crystal; space group; system; functional; remark; result; measured
WSSe; #164; +2.4% uniaxial deformation along [11̄00], cell otherwise fixed; PBE+D3(BJ); -; lowest zone-center optical phonon frequency (negative if imaginary) 25.63 1/cm; -
NbSiC₂; #186; -; DFT (PBE); -; mean atomic volume 12.4 Å³ per atom; -
Co-Ag compound CoAg; #166; -; DFT (PBEsol); -; mean atomic volume 13.7 Å³ per atom; -
HfSnSSe3; P3m1; +3% biaxial strain in the (0001) plane, other dimensions held; PBE+D3(BJ); -; "elastic strain energy 18.20 meV atom⁻¹; average in-plane stress (tensile positive) 3.822 GPa"; -
molybdenum telluride (MoTe₂); -; 2D form, both in-plane lattice constants changed by +1.2%; hybrid DFT (HSE06); doubtful: it includes the strain energy of another functional's geometry; elastic strain energy 9.823 meV atom⁻¹; -
ordered TiPtS₀.₅Se₃.₅; #156; [11̄00], [112̄0] shear strain component = +3.6%; PBE+D3(BJ); -; "mean density of states in a window of roughly ±0.4 eV centred on E_F 0.331 states/eV per atom; elastic strain energy 3.806 meV atom⁻¹; shearing stress 1.666 GPa"; -
infinite-layer CaFeO₂; #123; -; DFT (PBEsol); doubtful: it includes the strain energy of another functional's geometry; formation energy per atom -2.10 eV per atom; -
Re-Rh compound ReRh₃; #194; -; DFT (r2SCAN); -; mean density of states in a window of roughly ±0.2 eV centred on E_F 1.099 states/eV per atom; -
marcasite-type FeSe₂; #58; -; GW (G0W0@PBE); -; calculated band gap 0.62 eV; band gap 1.0 eV (orthorhombic)
titanium tin sulfide (TiSn₂S₆); #164; +2.4% equibiaxial strain in (0001), other strain components zero; DFT-LDA; -; hole conductivity effective mass (directional harmonic mean) 0.846 m₀; -
Al₂GeSiO₇; #8; -; DFT (PBEsol); -; electron effective mass 0.44 m₀; -
calcium zinc sulfide (Ca₃ZnS₄); #221; -; DFT (PBEsol); -; mean atomic volume 21.0 Å³ per atom; -
Cu₂Bi₂PNCl₂; #160; under 1.5 GPa; rVV10; -; "cell length a 3.502 Å; length of lattice vector c 45.57 Å; ρ 6.805 g/cm3; mean nearest-neighbour distance 2.399 Å; ⟨d_NN⟩ (Cu site, 3-fold coordination) 2.153 Å"; -
PtSe2; P63/mmc; -; MACE-MPA-0 (machine-learned potential); doubtful: it includes the strain energy of another functional's geometry; formation energy per atom 0.01 eV per atom; -
Zr3HfS8; P-4m2; -; DFT (PBEsol); -; lowest zone-center optical phonon frequency (negative if imaginary) -59.60 1/cm; -
BaSrIrO4; I4mm; -1% biaxial strain in the (001) plane; DFT (PBEsol); -; mean atomic volume 14.2 Å³ per atom; -